Simulation summary

Formula, Symmetry, Case, Functional, Result
β-GaAgO₂, -, temperature: 300, Boltzmann equation in r²SCAN, directionally averaged lattice thermal conductivity κL at room temperature from the r2SCAN phonon BTE 0.90 W m-1 K-1
Cd₂Rb₂O₃, P2₁/c, temperature: 300, Boltzmann equation in r²SCAN, "directionally averaged lattice thermal conductivity κL at room temperature from the r2SCAN phonon BTE 1.45 W m-1 K-1; κ_lat along the lowest-conductivity axis (T = 300 K, BTE, r²SCAN) 1.28 W m-1 K-1; κL anisotropy (max/min) at room temperature from the r²SCAN phonon BTE 1.40; mean relative phonon linewidth at room temperature (r2SCAN) 5.1 %; off-diagonal share of κ_lat at room temperature with the r2SCAN meta-GGA 19 %"
KSb, P2₁2₁2₁, temperature: 300, Boltzmann equation in r²SCAN+rVV10, "directionally averaged lattice thermal conductivity κL at room temperature from the r2SCAN phonon BTE 0.40 W m-1 K-1; κ_lat along the lowest-conductivity axis (T = 300 K, BTE, r²SCAN) 0.27 W m-1 K-1; κL anisotropy (max/min) at room temperature from the r²SCAN phonon BTE 2.15"
Nb₃TaB₄O₁₆, P-4m2, "temperature: 300, grain: 20", Boltzmann equation in r²SCAN, "directionally averaged lattice thermal conductivity κL at room temperature from the r2SCAN phonon BTE 34.72 W m-1 K-1; κ_lat along the lowest-conductivity axis (T = 300 K, BTE, r²SCAN) 31.20 W m-1 K-1; κL anisotropy (max/min) at room temperature from the r²SCAN phonon BTE 1.34; mean ratio of phonon line width to phonon frequency at room temperature (DFT-BTE, r2SCAN) 0.6 %; wave-like tunneling fraction of the lattice thermal conductivity at room temperature from the Boltzmann transport equation with r2SCAN 2 %; lattice contribution to the thermal conductivity κ_lat (300 K, 20 nm grains, r2SCAN) 8.0 W m-1 K-1"
PaLa₂KO₆, P6₃/mmc, temperature: 300, Boltzmann equation in r²SCAN, directionally averaged lattice thermal conductivity κL at room temperature from the r2SCAN phonon BTE 4.09 W m-1 K-1
Sc₂CaS₄, P2₁/m, temperature: 300, Boltzmann equation in r²SCAN, directionally averaged lattice thermal conductivity κL at room temperature from the r2SCAN phonon BTE 4.75 W m-1 K-1; lowest directional κL at room temperature (r2SCAN) 2.32 W m-1 K-1; κph anisotropy (most conductive over least conductive direction) at room temperature in r2SCAN 3.4; mean relative phonon linewidth at room temperature (r2SCAN) 1.2 %; wave-like tunneling fraction of the lattice thermal conductivity at room temperature from the Boltzmann transport equation with r2SCAN 5 %
ThNCl, P4/nmm, temperature: 300, Boltzmann equation in r²SCAN+rVV10, directionally averaged lattice thermal conductivity κL at room temperature from the r2SCAN phonon BTE 9.31 W m-1 K-1
Be₄Na₄AsP₃, P-6m2, temperature: 300, Boltzmann equation in r²SCAN, directionally averaged lattice thermal conductivity κL at room temperature from the r2SCAN phonon BTE 10.73 W m-1 K-1; lowest directional κL at room temperature (r2SCAN) 1.77 W m-1 K-1; κph anisotropy (most conductive over least conductive direction) at room temperature in r2SCAN 8.6; mean relative phonon linewidth at room temperature (r2SCAN) 1.1 %; wave-like tunneling fraction of the lattice thermal conductivity at room temperature from the Boltzmann transport equation with r2SCAN 1 %
MgDy₄O₄Cl₆, R-3m, temperature: 300, Boltzmann equation in r²SCAN+rVV10, directionally averaged lattice thermal conductivity κL at room temperature from the r2SCAN phonon BTE 9.83 W m-1 K-1; mean relative phonon linewidth at room temperature (dispersion-corrected r2SCAN) 1.5 %; wave-like tunneling fraction of the lattice thermal conductivity at room temperature from the Boltzmann transport equation with r2SCAN 1 %
HfSeS, P-3m1, temperature: 300, Boltzmann equation in r²SCAN+D4, directionally averaged lattice thermal conductivity κL at room temperature from the r2SCAN phonon BTE 9.18 W m-1 K-1
Rb₂Al₂O₇B₂, P-31c, temperature: 300, Boltzmann equation in r²SCAN, "directionally averaged lattice thermal conductivity κL at room temperature from the r2SCAN phonon BTE 1.26 W m-1 K-1; κ_lat along the lowest-conductivity axis (T = 300 K, BTE, r²SCAN) 0.73 W m-1 K-1; κL anisotropy (max/min) at room temperature from the r²SCAN phonon BTE 2.10; mean relative phonon linewidth at room temperature (r2SCAN) 5.3 %; off-diagonal share of κ_lat at room temperature with the r2SCAN meta-GGA 27 %"
CuLaSe₂, P2₁/c, temperature: 300, Boltzmann equation in r²SCAN+rVV10, directionally averaged lattice thermal conductivity κL at room temperature from the r2SCAN phonon BTE 1.55 W m-1 K-1
La3BN3F3, P63/m, temperature: 300, Boltzmann equation in r²SCAN, directionally averaged lattice thermal conductivity κL at room temperature from the r2SCAN phonon BTE 5.03 W m-1 K-1
YRhO3, Pnma, -, Boltzmann equation in r²SCAN, directionally averaged lattice thermal conductivity κL at room temperature from the r2SCAN phonon BTE 4.92 W m-1 K-1
Al₂SrSiO₆, Cmcm, temperature: 300, Boltzmann equation in r²SCAN, directionally averaged lattice thermal conductivity κL at room temperature from the r2SCAN phonon BTE 19.41 W m-1 K-1
Na₃K₃As₂, P2₁/m, temperature: 300, Boltzmann equation in r²SCAN+rVV10, directionally averaged lattice thermal conductivity κL at room temperature from the r2SCAN phonon BTE 0.76 W m-1 K-1
YOBr, P4/nmm, temperature: 300, Boltzmann equation in r²SCAN+rVV10, "directionally averaged lattice thermal conductivity κL at room temperature from the r2SCAN phonon BTE 5.92 W m-1 K-1; κ_lat along the lowest-conductivity axis (T = 300 K, BTE, r²SCAN) 1.11 W m-1 K-1; lattice thermal conductivity anisotropy κ_max/κ_min at room temperature (dispersion-corrected r2SCAN) 7.5; mean relative phonon linewidth at room temperature (dispersion-corrected r2SCAN) 1.7 %; wave-like tunneling fraction of the lattice thermal conductivity at room temperature from the Boltzmann transport equation with r2SCAN 2 %"
marcasite-type OsTe₂, -, -, Boltzmann equation in r²SCAN, directionally averaged lattice thermal conductivity κL at room temperature from the r2SCAN phonon BTE 29.99 W m-1 K-1
ZrBrCl, P-3m1, temperature: 300, Boltzmann equation in r²SCAN+rVV10, directionally averaged lattice thermal conductivity κL at room temperature from the r2SCAN phonon BTE 17.20 W m-1 K-1
AlSiSe₃, P-31m, temperature: 300, Boltzmann equation in r²SCAN+D4, "directionally averaged lattice thermal conductivity κL at room temperature from the r2SCAN phonon BTE 7.71 W m-1 K-1; κ_lat along the lowest-conductivity axis (T = 300 K, BTE, r²SCAN) 1.35 W m-1 K-1; wave-like tunneling fraction of the lattice thermal conductivity at room temperature from the Boltzmann transport equation with r2SCAN 3 %"
zircon-type YAsO4, I41/amd, "temperature: 300, grain: 20", Boltzmann equation in r²SCAN, "directionally averaged lattice thermal conductivity κL at room temperature from the r2SCAN phonon BTE 13.37 W m-1 K-1; κ_lat along the lowest-conductivity axis (T = 300 K, BTE, r²SCAN) 11.08 W m-1 K-1; κL anisotropy (max/min) at room temperature from the r²SCAN phonon BTE 1.62; mean ratio of phonon line width to phonon frequency at room temperature (DFT-BTE, r2SCAN) 1.3 %; wave-like tunneling fraction of the lattice thermal conductivity at room temperature from the Boltzmann transport equation with r2SCAN 3 %; lattice contribution to the thermal conductivity κ_lat (300 K, 20 nm grains, r2SCAN) 5.4 W m-1 K-1"
SrZnF4, I41/a, temperature: 300, Boltzmann equation in r²SCAN, directionally averaged lattice thermal conductivity κL at room temperature from the r2SCAN phonon BTE 1.88 W m-1 K-1
La₂GeI₂, R-3m, -, Boltzmann equation in r²SCAN+D4, directionally averaged lattice thermal conductivity κL at room temperature from the r2SCAN phonon BTE 3.30 W m-1 K-1
BaN₃Cl, P2₁/m, -, Boltzmann equation in r²SCAN, directionally averaged lattice thermal conductivity κL at room temperature from the r2SCAN phonon BTE 1.81 W m-1 K-1